First-principles data

GaP (F-43m, no. 216), interstitial Zn at the Ga core of the 30° Shockley partial, Burgers vector 1/6⟨112⟩, line along ⟨110⟩, glide plane (111), core structure: glide set, with its core atoms paired along the line, one defect per 15.4 Å of line / dielectric-dependent r2SCAN hybrid on r2SCAN geometries (remark: the same calculation in r2SCAN missed its lab check in Si) / binding energy to the dislocation (positive if they attract, Fermi level at mid-gap, charge 0 at the core and +2 in the bulk) 1.48 eV
SiC (P6_3mc, no. 186), interstitial B at the C core of the basal 90° Shockley partial, 4H polytype, Burgers vector 1/3⟨1-100⟩, line along ⟨11-20⟩, glide plane (0001), core structure: glide set, with the single-period reconstruction, one defect per 12.3 Å of line / HSE06 on r2SCAN geometries (remark: the same calculation in r2SCAN missed its lab check in Si; the clean core has a lower form, which was corrected for) / binding energy to the dislocation (positive if they attract, Fermi level at mid-gap, charge -1 at the core and +1 in the bulk) 4.77 eV / binding energy to the dislocation (positive if they attract, charge +1) 4.71 eV / binding energy to the dislocation (positive if they attract, charge -1) 6.86 eV